Formula  Space group  Method  Result
hexagonal La1 Rh3 Si2  P6/mmm  r²SCAN  La 5d partial density of states at the Fermi level per eV per La atom 0.23; La 4f partial density of states at the Fermi level per eV per La atom 0.033; Rh 4d partial density of states at the Fermi level per eV per Rh atom 0.18; Si 3p partial density of states at the Fermi level per eV per Si atom 0.18
monoclinic Ba1 Bi2 In3  C2/m  r2SCAN+rVV10  Ba 5d partial density of states at the Fermi level per eV per Ba atom 0.46; In 5s partial density of states at the Fermi level per eV per In atom 0.16; In 5p partial density of states at the Fermi level per eV per In atom 0.26; Bi 6s partial density of states at the Fermi level per eV per Bi atom 0.029; Bi 6p partial density of states at the Fermi level per eV per Bi atom 0.51